1. BaInGe in #12: r²SCAN mean Ba-site bond distance (CN = 12) 3.643 angstrom
2. Ba2PdPtH8 in #12: r²SCAN mean Ba-site bond distance (CN = 12) 2.865 angstrom